Computed values

a mean-field microkinetic model on RPBE//rev-vdW-DF2 (worse than guessing on published processes) gives thermal ALD of Ru on Ru(0001) from Ru(C2H5)Cp(CO)2, then N2H4 (doses: 10 Pa for 2 s then 100 Pa for 10 s, with 5 s purges) (remark: this model missed its lab check; the model has no sink for the precursor's carbon, so any that stays limits growth; no growth of Ru, with solid C favoured; that may be false, as this functional puts deposition too far uphill) a net Ru deposition per ALD cycle at 300 °C of 0.12 atoms/nm².